compound & space group & case & method & remark & result \\
\hline
tetragonal Zn$_{2}$SnO$_{4}$ (zinc orthostannate) & P4$_{1}$22 & Li$_{Zn}$ defect, Wyckoff 4a site, 6-fold coordinated by O, mean neighbour distance 2.12 Å & r²SCAN & - & Li–O nearest-neighbour bond length for charge 0 2.03 angstrom; displacement of Li from the lattice site in charge state 0 0.02 angstrom \\
paratellurite (tellurium dioxide) & - & Li$_{Te}$ defect & HSE & this charge state isn't settled & Li–O nearest-neighbour bond length for charge -1 1.88 angstrom; displacement of Li from the lattice site in charge state -1 0.33 angstrom; Li–O nearest-neighbour bond length for charge -3 1.90 angstrom; displacement of Li from the lattice site in charge state -3 0.33 angstrom \\
HfZrO4 & Cmmm & Li on Zr's site & DD-RSH-CAM & - & Li–O nearest-neighbour bond length for charge +3 1.81 angstrom; displacement of Li from the lattice site in charge state +3 1.34 angstrom; Li–O nearest-neighbour bond length for charge +2 1.81 angstrom; displacement of Li from the lattice site in charge state +2 1.33 angstrom; Li–O nearest-neighbour bond length for charge +1 1.85 angstrom; displacement of Li from the lattice site in charge state +1 0.98 angstrom \\